Crystal	Symmetry	Theory	Lowest optical phonon at the zone centre (negative if imaginary) [cm⁻¹]
cubic Mg1 Pd2 Zr1	Fm-3m	BEEF-vdW	91.85